First-principles data

Task: estimate the mBJ result for monoclinic Sb<sub>2</sub>Ga<sub>2</sub>S<sub>5</sub>Se (C2) (remark: doubtful).
Answer: CBM effective mass 0.89 m0